Simulation summary

1. Al8C3N4 (R3m), neutral N vacancy, N-rich: r2SCAN E_form 4.77 eV
2. monoclinic Hf1 Li4 O6 Ti1 (C2), neutral missing oxygen atom, at the O-rich extreme: r²SCAN+U E_form 6.64 eV
3. orthorhombic Ba4 Nb14 O23 (Cmmm), neutral missing oxygen atom, at the O-rich extreme: r2SCAN E_form 6.07 eV
4. cubic Ba3 Bi4 Hf4 K4 O24 Rb1 (P-43m), neutral missing oxygen atom, at the O-rich extreme: r2SCAN E_form 0.26 eV